We ran r2SCAN+rVV10 on a Sn atom (in Cl2Sn; bonded to 2 Cl, and to Co of the surface) of reacted SnCl4 (split into Cl2Sn (on Co and Si) and 2 × Cl (on Co and Si)) on clean CoSi$_{2}$(111) with the surface stacking sequence Si/Co/Si (coverage 0.91 per nm²) (remark: other products may be lower) and found that its Sn-Cl bond length (min) is 2.76 Å, its maximum Sn–Cl bond length is 2.77 Å, its length of the Sn-Co bond to the substrate is 2.61 Å and its height h above the top non-H atom of the adsorbate-free slab is 2.1 Å.